Simulation summary

r2SCAN gives the (211) surface plane of CaCl2 [Fm-3m, no. 225] a surface formation energy of 0.3 J m-2.
HSE06 predicts that bixbyite In2O3 [Ia-3] has a Young's modulus calculated with HSE06 of 177 GPa, a shear modulus calculated with the HSE06 hybrid functional of 67 GPa and an elastic bulk modulus of 171 GPa. In experiments on it, the bulk modulus is 192.7 GPa (cubic bixbyite, single crystal). In experiments on In2O3 (phase not stated), the Young's modulus is 160.03 GPa (film, 298 K, crystallised by plasma bombardment at -800 V bias, on glass, 30 nm indentation depth, nanoindentation).